RuCoNi$_2$Al$_4$ (R-3m, #166), +1.6% equibiaxial strain in (0001)
functional: LDA
D(E) averaged from about 0.2 eV below to about 0.2 eV above E$_F$: 0.688 states/eV per atom
largest single-site spin moment (m$_{max}$): 0.000 Bohr magnetons

P (Cmce), +2.4% biaxial strain in the (010) plane
functional: PBE+D4
D(E) averaged from about 0.2 eV below to about 0.2 eV above E$_F$: 0.037 states/eV per atom
strain energy: 10.32 meV/atom
average in-plane stress (tensile positive): 3.566 GPa